crystal; system; functional; remark; result
Ag substituting for Al at the coincidence interface of Al-terminated θ-CuAl2(001) with two sheets of graphene; one solute atom per 1.08 nm², matched at 3:20 surface cells, rotated by 15°, graphene strained by 3.5% and -0.4%; RPBE+D4; "not checked against measurements; an idealized interface, with no sites tried inside the graphene; its dispersion energy is unsure; its electronic state is unsure"; segregation energy from a substitutional site in bulk CuAl2 (negative if bound) (most stable site) -0.44 eV
Zn substituting for Al at the coincidence interface of Al-terminated θ-CuAl₂(001) with TiN(001); substitutional on Al (1.0 Å from the interface plane, one solute per 0.72 nm²), 1:4 commensurate cells, misorientation 0°, TiN strains 0.3% and 0.3%; r2SCAN; "not checked against measurements; an idealized interface, with no sites tried inside the TiN"; segregation energy from a substitutional site in bulk CuAl2 (negative if bound) -0.04 eV
W substitutional for Cu at the θ-CuAl₂ (211) twin boundary; solute swapped for a Cu atom 0.9 Å from the plane of the boundary, one per 0.74 nm² of boundary area; r2SCAN; not checked against measurements; segregation energy from a substitutional site in bulk CuAl2 (negative if bound) -0.43 eV
W_Cu at the Al-terminated θ-CuAl₂(001)/O-terminated α-quartz SiO₂(0001) coincidence interface; substitution at the most compressed Cu site, coverage one solute per 1.08 nm², 3 and 5 surface cells matched, relative rotation 15°, SiO₂ strained 3.5% and -0.4%; r2SCAN; "not checked against measurements; an idealized interface, with no sites tried inside the SiO2; the partner has distorted; the solute relaxes over 1 Å off that site"; segregation energy from a substitutional site in bulk CuAl2 (negative if bound) 0.16 eV